Calculated properties

bare TiN(100) surface, N atom (bonded to 2 C and Si) of intact adsorbed SiH(NMe2)3, adsorbed at a surface density of 0.86 × 10¹⁴ per cm² | r2SCAN ΔSCF on r2SCAN+rVV10 geometries (remark: its lab check passed, but had no case like this; the hole is probably overscreened in this small cell) | binding energy of the N 1s photoemission line (zero at the Fermi level, calibrated using one measured line): 399.45 eV | nitrogen 1s core-electron binding energy shift (ΔCEBE) from the same level in the substrate: 2.23 eV | final-state contribution to the N 1s core-level shift relative to the substrate peak: 1.90 eV
a-In-Ga-O (cation ratio In:Ga = 3:1), O atom (neighbours Ga at 1.82 Å (which has 4 O), In at 2.08 Å (5 O), In at 2.13 Å (5 O); 2.39 Å from the defect) at an O vacancy (charge +2; the missing O was bonded to 4 In; nearest metals In at 2.4 Å, In at 2.5 Å, In at 2.6 Å, In at 3.1 Å and In at 3.2 Å), broadening width 1 eV, energies corrected to reproduce the experimental peak in ZnO | r2SCAN with half a core hole (remark: such values missed their lab check; a learned potential made the glass; includes a lasting rearrangement of the glass) | O K-edge onset energy (σ = 0.25 Mb): 531.86 eV | intensity-weighted mean energy of the O K-edge absorption (528–548 eV): 538.78 eV | E_peak (O K-edge XAS, peak 1 of 3): 535.3 eV | energy of the 2nd of 3 peaks in the O K-edge XANES: 539.0 eV | photon energy at the 3rd of 3 O K-edge absorption maxima: 543.1 eV
gas-phase reaction InH2(OEt) → InH2(OH) + C2H4 | CCSD(T)//PBE0-D3(BJ) (remark: not checked against measurements) | ΔrH(298 K): 47.6 kJ mol⁻¹
Fe-doped, O-deficient tetragonal ZrO2 (P42/nmc) with Fe on 18.8% of cation sites and compensating vacancies on 4.69% of O sites, no applied stress, one SQS realization with cell contents Zr26Fe6O61 | PBEsol (remark: the same calculation in r2SCAN+rVV10 missed its lab check; the tetragonal cell is distorted, and is tetragonal only on average) | ε_r^S (static, mean): 39.8 | minimum principal value of the static relative permittivity tensor at fixed strain: 26.9 | intermediate principal low-frequency dielectric constant at constant strain, ionic plus electronic: 36.9 | highest principal static relative permittivity at constant strain: 55.6
an adlayer of C6H6 on Si-terminated tetragonal MoSi2(112), 1.24 nm² cell | optB88-vdW//rev-vdW-DF2 (remark: not checked against measurements; the surface itself rearranges; at best metastable in rev-vdW-DF2; a forced packing, past saturation; lies above a mixture of thinner and denser layers in rev-vdW-DF2) | ΔE_ads per adsorbate (mean, 2.4 nm^-2, negative = exothermic): 0.73 eV
wurtzite aluminum nitride (P63mc, No. 186), point defect Sb_Al | G₀W₀@r2SCAN + r2SCAN relaxation energies (remark: an unsure finite-size correction; a charge may not be stable; the host's gap may be too narrow; not converged with the cell's size; not checked against measurements) | (+1/+2) charge transition level above the VBM: 3.51 eV
(110) face of bare tantalum, ordered monolayer of the thiol C12H26S (R-SH → RS* + ½ H2, R = dodecyl), grafting density 5.21 molecules/nm², 2 per simulation cell | r2SCAN+rVV10 on rev-vdW-DF2 geometries (remark: not checked against measurements) | monolayer formation energy per molecule from the uncoated substrate and the vapor (negative values favorable): -3.79 eV | Φ_bare: 5.02 eV
low-cristobalite SiO2 (101) facet terminated by single silanols at 4.9/nm², surface O atom (bonded to Si, and to Zn of the adsorbate; 0.2 Å below the adsorbate-free surface's top heavy atom) beside the adsorbed product of the step Zn-O-H* + Hf(NMe2)4 → Zn-O-Hf(NMe2)3* + HNMe2 (earlier: ZnMe2 binds at O-H and loses Me as CH4, then H2O replaces the grafted group's Me with OH, releasing CH4), adsorbed at a surface density of 0.61 × 10¹⁴ per cm² | PBEsol ΔSCF on r2SCAN+rVV10 geometries (remark: its lab check passed, but had no case like this; the product may have lower forms) | O 1s core-level binding energy (CLBE, from the surface's pre-adsorption vacuum level, aligned to one measured peak): 536.16 eV | oxygen 1s core-electron binding energy shift (ΔCEBE) from the same level in the substrate: -1.78 eV
a free-standing (011) film of 8 cation layers cut from polar orthorhombic (Pca21) Hf0.5Zr0.5O2, polar axis c, Hf and Zr in alternate planes, with 1 × (NH2⁻ added on the positive face and H⁺ added on the negative face) per 37 Å² cell | one-shot HSE06 on r2SCAN+rVV10 orbitals and geometries (remark: this method missed its lab check; sensitive to the arrangement of H; the k-mesh can miss a band edge) | bulk-based ionization potential (IP) of the positive polar face: 7.84 eV | ionization energy from the bulk VBM at the negative polar surface: 6.91 eV
dissociative electron attachment to gas-phase IrOF3 yielding O⁻ and IrF3 | ωB97M-V//ωB97X-D3(BJ) (remark: not checked against measurements; unsure, as CCSD(T) disagrees) | 0 K thermochemical limit for the reaction: 2.23 eV
4H-SiC (P63mc), Te migration by the vacancy mechanism, path: the lowest for long-range travel within one plane, on Si's site, paired with a vacancy of Si, charge -2 | PBEsol (remark: not checked against measurements) | ΔP_min, lowest principal value of the transition-state elastic dipole tensor less the orientational average of the ground-state one (P > 0 for expansion): -0.5 eV | intermediate principal value of the saddle-point elastic dipole tensor relative to the orientation-averaged ground state (positive = expansive): 6.9 eV | ΔP_max, largest principal elastic dipole of the transition state after subtracting the orientation-averaged ground-state dipole (positive for dilatation of the crystal): 21.7 eV
acetylacetone (enol) adsorbed on W(110), with half a layer of O in threefold hollows (2×1), undissociated, 0.88 molecules/nm² | r2SCAN+rVV10 | min. d(O–W), adsorbate O to surface W: 2.09 Å | min. d(C–W), adsorbate C to surface W: 2.35 Å | largest Δd(C-O) on adsorption: 0.206 Å | maximum adsorption-induced C–C bond length change: 0.132 Å | largest Δd(O-H) on adsorption: -0.062 Å
gas-phase ion-pair formation e⁻ + Si2H5(NiPr2) → SiH3SiH2N(CH(CH3)2)CHCH3⁺ + CH3⁻ + e⁻, parent molecule: (diisopropylamino)disilane | r2SCAN-D4//ωB97X-D3(BJ) (remark: not checked against measurements) | 0 K thermochemical limit for the reaction: 8.35 eV
gaseous GaMe(NMe2)⁺, singlet, cation of: (dimethylamido)(methyl)gallium | ωB97X-D3(BJ) | center-to-ligand Ga-C separation: 1.904 Å | distance between Ga and N: 1.749 Å | carbon–gallium–nitrogen angle: 180 deg
adsorbed CH3C(CH2)CH2 on β-phase Mo2N(001) with a mixed Mo–N termination | r2SCAN+rVV10//rev-vdW-DF2 (remark: the same calculation in rev-vdW-DF2 missed its lab check) | reaction energy of formation from gaseous CH4 and gaseous H2: 2.16 eV
reaction Sc(CH3NC(CH3)NCH2)(Me-amd)* → Sc(Me-amd)* + CH3NC(CH3)NCH2* on Al/Sc-terminated Al3Sc(111), Me-amd: N,N'-dimethylacetamidinate | rev-vdW-DF2 (remark: this method puts whole depositions too far uphill) | surface reaction energy ΔE, each adsorbate in its own cell: 0.49 eV
gas-phase reaction BiCl2(OMe) → BiCl2 + OMe | a collision-limit estimate on ωB97M(2)//PBE0-D3(BJ) (remark: not checked against measurements) | common logarithm of an upper bound on the high-pressure-limit rate constant in s⁻¹ at 200 °C: -10.2 | common logarithm of an upper bound on the high-pressure-limit rate constant in s⁻¹ at 300 °C: -5.2 | common logarithm of an upper bound on the high-pressure-limit rate constant in s⁻¹ at 400 °C: -1.6
CH3C(CH2)(CH3)N(ads) → CH3C(CH2)CH3(ads) + N(ads) on Si-terminated Mo3Si(110) | harmonic transition-state theory on r2SCAN+rVV10//rev-vdW-DF2 (remark: the same calculation in rev-vdW-DF2 missed its lab check on barriers) | log10 k_fwd (s⁻¹) at 200 °C: 2.0 | log10 k_fwd (s⁻¹) at 300 °C: 4.2 | log10 k_fwd (s⁻¹) at 400 °C: 5.7 | common logarithm of the rate constant of the back reaction in s⁻¹ per site, at 300 °C and unit coverages: 11.3
Al(CH3)3* → Al(CH3)2* + CH3* on acac-precovered, Al-terminated θ-CuAl2(001) (2.2 acac/nm²), 1.83 nm² cell, acac: acetylacetonate | RPBE//rev-vdW-DF2 (remark: the layer has a lower arrangement that the search missed; the layer rearranges into a higher form than its reference, and a lower one may exist; the barrier may be too low, as DFT didn't follow the whole path; getting through the layer probably has a higher barrier; the reactant is unbound in this method, so this means little) | reaction barrier measured from the adsorbed reactant: 1.52 eV
gaseous IrCp(thf), name: (cyclopentadienyl)(tetrahydrofuran)iridium | ωB97X-D3(BJ) (remark: a ground state's spin is unsure) | zero-point energy: 5.538 eV
m-zirconia, point defect O_i, charge 0, at a 3-fold site of O, C1 symmetry, local vibrational mode: the only one, mainly a stretch of O-O | r2SCAN | fraction of the mode's kinetic energy on one O atom 1.48 Å from the defect O atom: 0.51 | kinetic energy distribution (KED) fraction for the O atom in the defect: 0.49
Σ3 (112) symmetric tilt boundary with [1-10] tilt axis in face-centered cubic rhodium | RPBE (remark: not checked against measurements) | ideal work of separation: 3.35 J m-2
the gas-phase dissociative electron attachment e⁻ + iBu → Me2C=CH2 + H⁻, parent molecule: isobutyl radical | B2GP-PLYP-D3(BJ)//ωB97X-D3(BJ) (remark: not checked against measurements) | 0 K thermochemical limit for the reaction: 0.72 eV
pristine (0001) facet of α-phase Al2O3, surface O atom (bonded to 3 Al, and to Hf of the adsorbate; 0.2 Å below the adsorbate-free surface's top heavy atom; one of 2 alike) beside the adsorbed product of the step HfCl3* → HfCl2* + Cl* (earlier: HfCl4 dissociates at its bond to Cl), adsorbed at a surface density of 0.73 × 10¹⁴ per cm² | PBEsol ΔSCF on r2SCAN+rVV10 geometries (remark: its lab check passed, but had no case like this; the product may have lower forms) | O 1s core-level binding energy (CLBE, from the surface's pre-adsorption vacuum level, aligned to one measured peak): 536.42 eV | oxygen 1s core-electron binding energy shift (ΔCEBE) from the same level in the substrate: 0.96 eV